zirconium silicide ZrSi2 (#63), Cr impurity, Δμi ≤ 0 and vacancy E_f ≥ 0 as the only bounds on the rich limits, no limits from other compounds by PBEsol on r2SCAN geometries (remark: the same calculation in r2SCAN missed its lab check; may not be converged with the cell's size; this route is in doubt) → activation energy for Zr-vacancy-mediated diffusion at equilibrium under Zr-rich conditions, referenced to the most stable site 10.22 eV, equilibrium Ea for Zr-vacancy-assisted diffusion from the ground-state site, Si-rich 5.66 eV